Within r²SCAN, Cd-substituted wurtzite ZnO (8.33% cation-site substitution) ((0001) film at -3% biaxial strain, one quasi-random Zn44Cd4O48 cell) (remark: not checked against measurements) is found to have a static k value perpendicular to the c-axis at fixed strain of 8.76 and a static dielectric tensor component ε33 at fixed strain of 9.40.
Within r2SCAN+rVV10, Mg and W co-doped wurtzite GaN (12.5% and 4.17% of cation sites, respectively) (stress-free, one quasi-random Ga40Mg6W2N48 cell) (remark: not checked against measurements) is found to have a static k value perpendicular to the c-axis at fixed strain of 10.35 and a static dielectric tensor component ε33 at fixed strain of 12.01.